Computed values

At the DD-r2SCAN level, the Zn-C pair (Zn$_\text{Si}$–C$_\text{i}$) in silicon (net magnetization 0 μB (q = 0), 1 μB (q = -1), metastable geometry for q = 0) (remark: the same atoms are lower as another defect; from an extrapolated curve; such barriers missed their lab check, and real ones can be far lower) shows a classical capture barrier from the configuration-coordinate curves (hole capture at charge -1) of 1.51 eV.